Computed values

* a shorted capacitor of tetragonal (P4mm) PbTiO3 (001) between Pt(001) electrodes, 17 cation planes thick, ending in TiO2, fcc Pt strained to fit the film, abrupt single-domain model, with Sn in place of all the outermost cations at its top interface: RPBE on r²SCAN+rVV10 geometries (remark: not checked against measurements) energy difference between the polarities (polarized up minus down) -2.62 J/m²
* orthorhombic (Pca2_1) Hf0.5Zr0.5O2(001) ferroelectric capacitor with Ti-terminated TiN(111) electrodes at zero bias, 8 cation planes thick, ordered alloy, rock-salt TiN strained to fit the film, abrupt single-domain model, polarization counted from cubic fluorite, with 1 O added for each outermost cation at its top interface: LDA on r²SCAN+rVV10 geometries (remark: not checked against measurements) energy difference between the polarities (polarized up minus down) -0.14 J/m²